DFT results

LDA gives ordered In₀.₈Al₀.₂P₀.₈As₀.₂ (I4̄m2, no. 119) a theoretical band gap of 0.56 eV.

HSE06 gives V₃N₅ (Cmcm, no. 63) a theoretical band gap of 0.60 eV.

PBEsol predicts that a film with its surfaces parallel to the (010) planes of Co₅NiGa₆ (about 12 Å thick ({110} on the underlying cubic axes), with Fe for the outermost Co) has a work function of 4.74 eV.

PBEsol predicts that a (100) film of YFe4Ge2 (about 7 Å thick) has a density of states within about 0.2 eV of the Fermi level of 0.944 states/eV per atom, a spin polarisation near the Fermi level of -16.59 % and a largest spin moment on one atom of 1.963 μB.

optB88-vdW predicts that the (010) surface of SrScCuTe3 (P21/m) (4.2 Å film) has an electron affinity of 3.36 eV.

HSE06 gives a neutral V_B center in YFe₂BSi (I4mm, no. 107) (25-atom cell, from the pure elements) (remark: doubtful: it includes the strain energy of another functional's geometry) a formation energy of 1.52 eV.

HSE06 gives MgGa₁₂(001) (Im3̄, no. 204) (3.9 Å film) (remark: doubtful) a density of states within about 0.2 eV of the Fermi level of 0.376 states/eV per atom.

SG4 gives SrLa₂Sn₂(100) (P4/mbm, no. 127) (4.5 Å film) (remark: doubtful: it includes the strain energy of another functional's geometry) a surface energy of 0.92 J/m2.